Simulation summary

[r2SCAN] Fe3Co3Ga2 (space group No. 47): saturation magnetization = 1.50 T, degree of spin polarisation at the Fermi energy = -12 %
[r2SCAN] NbFeGa (space group No. 74): saturation magnetization = 0.63 T, degree of spin polarisation at the Fermi energy = -9 %